First-principles data

Zn16.3In11.4Hf7.3Ge5.7O59.3 glass by r²SCAN+rVV10 (remark: a learned potential made the glass) -> harmonic specific heat at 100 K 0.177 J/g·K, harmonic specific heat at 150 K 0.253 J/g·K, harmonic specific heat at 200 K 0.311 J/g·K, harmonic specific heat at 250 K 0.354 J/g·K, harmonic specific heat at 300 K 0.385 J/g·K, harmonic specific heat at 400 K 0.424 J/g·K
silicon-nitrogen-oxygen glass (52 at.% Si, 38 at.% N and 10 at.% O, mass density 2.454 g cm⁻³) by r²SCAN+rVV10 (remark: a learned potential made the glass) -> harmonic specific heat at 100 K 0.212 J/g·K, harmonic specific heat at 150 K 0.372 J/g·K, harmonic specific heat at 200 K 0.510 J/g·K, harmonic specific heat at 250 K 0.625 J/g·K, harmonic specific heat at 300 K 0.719 J/g·K, harmonic specific heat at 400 K 0.853 J/g·K
Hf26.2Al4.1Ti3.7O66 glass by r²SCAN+rVV10 (remark: a learned potential made the glass) -> harmonic specific heat at 500 K 0.367 J/g·K, harmonic specific heat at 600 K 0.380 J/g·K
amorphous Si47Hf32Y21 oxide by r²SCAN+rVV10 (remark: a learned potential made the glass) -> harmonic specific heat at 500 K 0.510 J/g·K, harmonic specific heat at 600 K 0.534 J/g·K
In19Sn17.5O63.5 glass by r²SCAN+rVV10 (remark: a learned potential made the glass) -> harmonic specific heat at 100 K 0.160 J/g·K, harmonic specific heat at 150 K 0.234 J/g·K, harmonic specific heat at 200 K 0.292 J/g·K, harmonic specific heat at 250 K 0.335 J/g·K, harmonic specific heat at 300 K 0.366 J/g·K, harmonic specific heat at 400 K 0.404 J/g·K
Al21.6La18.4O60 glass by r²SCAN+rVV10 (remark: a learned potential made the glass) -> harmonic specific heat at 500 K 0.536 J/g·K, harmonic specific heat at 600 K 0.556 J/g·K
amorphous Fe67Zr15Si12Cu6 by r2SCAN (remark: a learned potential made the glass; some cells are partly ordered) -> harmonic specific heat at 100 K 0.236 J/g·K, harmonic specific heat at 150 K 0.315 J/g·K, harmonic specific heat at 200 K 0.356 J/g·K, harmonic specific heat at 250 K 0.379 J/g·K, harmonic specific heat at 300 K 0.393 J/g·K, harmonic specific heat at 400 K 0.407 J/g·K
amorphous Ta76Si24 oxide by r²SCAN+rVV10 (remark: a learned potential made the glass) -> harmonic specific heat at 100 K 0.138 J/g·K, harmonic specific heat at 150 K 0.203 J/g·K, harmonic specific heat at 200 K 0.255 J/g·K, harmonic specific heat at 250 K 0.295 J/g·K, harmonic specific heat at 300 K 0.326 J/g·K, harmonic specific heat at 400 K 0.369 J/g·K
amorphous Sn64Ga27Mg9 oxide by r²SCAN+rVV10 (remark: a learned potential made the glass) -> harmonic specific heat at 100 K 0.167 J/g·K, harmonic specific heat at 150 K 0.254 J/g·K, harmonic specific heat at 200 K 0.322 J/g·K, harmonic specific heat at 250 K 0.374 J/g·K, harmonic specific heat at 300 K 0.413 J/g·K, harmonic specific heat at 400 K 0.462 J/g·K
amorphous Fe68B27Al5 by r2SCAN (remark: a learned potential made the glass) -> harmonic specific heat at 100 K 0.231 J/g·K, harmonic specific heat at 150 K 0.341 J/g·K, harmonic specific heat at 200 K 0.412 J/g·K, harmonic specific heat at 250 K 0.459 J/g·K, harmonic specific heat at 300 K 0.491 J/g·K, harmonic specific heat at 400 K 0.529 J/g·K
germanium-arsenic-tellurium glass (11 at.% Ge, 16 at.% As and 73 at.% Te) by r²SCAN+rVV10 (remark: a learned potential made the glass) -> harmonic specific heat at 500 K 0.218 J/g·K, harmonic specific heat at 600 K 0.219 J/g·K
amorphous Fe73P19B8 by r2SCAN (remark: a learned potential made the glass) -> harmonic specific heat at 500 K 0.500 J/g·K, harmonic specific heat at 600 K 0.507 J/g·K
Al20.7Ta13.8O65.5 glass by r²SCAN+rVV10 (remark: a learned potential made the glass) -> harmonic specific heat at 100 K 0.153 J/g·K, harmonic specific heat at 150 K 0.240 J/g·K, harmonic specific heat at 200 K 0.313 J/g·K, harmonic specific heat at 250 K 0.371 J/g·K, harmonic specific heat at 300 K 0.416 J/g·K, harmonic specific heat at 400 K 0.479 J/g·K
C:H glass (83 at.% C and 17 at.% H, mass density 1.867 g cm⁻³) by r²SCAN+rVV10 (remark: a learned potential made the glass) -> harmonic specific heat at 100 K 0.171 J/g·K, harmonic specific heat at 150 K 0.326 J/g·K, harmonic specific heat at 200 K 0.498 J/g·K, harmonic specific heat at 250 K 0.673 J/g·K, harmonic specific heat at 300 K 0.845 J/g·K, harmonic specific heat at 400 K 1.15 J/g·K
amorphous H30B29N21Si20 at 1.978 g/cm³ by r²SCAN+rVV10 (remark: a learned potential made the glass) -> harmonic specific heat at 500 K 1.38 J/g·K, harmonic specific heat at 600 K 1.51 J/g·K
germanium-antimony-selenium glass (34 at.% Ge, 34 at.% Sb and 32 at.% Se) by r²SCAN+rVV10 (remark: a learned potential made the glass) -> harmonic specific heat at 500 K 0.269 J/g·K, harmonic specific heat at 600 K 0.270 J/g·K
amorphous Ta50Ti30La20 oxide by r²SCAN+rVV10 (remark: a learned potential made the glass) -> harmonic specific heat at 100 K 0.151 J/g·K, harmonic specific heat at 150 K 0.223 J/g·K, harmonic specific heat at 200 K 0.279 J/g·K, harmonic specific heat at 250 K 0.321 J/g·K, harmonic specific heat at 300 K 0.352 J/g·K, harmonic specific heat at 400 K 0.393 J/g·K
non-crystalline cobalt-nickel-boron (60 at.% Co, 12 at.% Ni and 28 at.% B) by r2SCAN (remark: a learned potential made the glass) -> harmonic specific heat at 500 K 0.512 J/g·K, harmonic specific heat at 600 K 0.522 J/g·K
amorphous As26Se41S33 by r²SCAN+rVV10 (remark: a learned potential made the glass) -> harmonic specific heat at 500 K 0.388 J/g·K, harmonic specific heat at 600 K 0.391 J/g·K
Si21.7Ga13.9O64.3 glass by r²SCAN+rVV10 (remark: a learned potential made the glass; the cells have voids) -> harmonic specific heat at 100 K 0.244 J/g·K, harmonic specific heat at 150 K 0.366 J/g·K, harmonic specific heat at 200 K 0.466 J/g·K, harmonic specific heat at 250 K 0.548 J/g·K, harmonic specific heat at 300 K 0.615 J/g·K, harmonic specific heat at 400 K 0.714 J/g·K
Ta23.5Y7O69.4 glass by r²SCAN+rVV10 (remark: a learned potential made the glass) -> harmonic specific heat at 100 K 0.135 J/g·K, harmonic specific heat at 150 K 0.198 J/g·K, harmonic specific heat at 200 K 0.247 J/g·K, harmonic specific heat at 250 K 0.283 J/g·K, harmonic specific heat at 300 K 0.311 J/g·K, harmonic specific heat at 400 K 0.347 J/g·K
non-crystalline iron-nickel-boron-carbon (68 at.% Fe, 12 at.% Ni, 12 at.% B and 8 at.% C) by r2SCAN (remark: a learned potential made the glass) -> harmonic specific heat at 500 K 0.499 J/g·K, harmonic specific heat at 600 K 0.507 J/g·K
non-crystalline iron-tungsten-boron (64 at.% Fe, 8 at.% W and 28 at.% B) by r2SCAN (remark: a learned potential made the glass) -> harmonic specific heat at 500 K 0.434 J/g·K, harmonic specific heat at 600 K 0.443 J/g·K
germanium-silicon-tellurium glass (34 at.% Ge, 35 at.% Si and 31 at.% Te) by r²SCAN+rVV10 (remark: a learned potential made the glass) -> harmonic specific heat at 100 K 0.197 J/g·K, harmonic specific heat at 150 K 0.246 J/g·K, harmonic specific heat at 200 K 0.276 J/g·K, harmonic specific heat at 250 K 0.294 J/g·K, harmonic specific heat at 300 K 0.305 J/g·K, harmonic specific heat at 400 K 0.318 J/g·K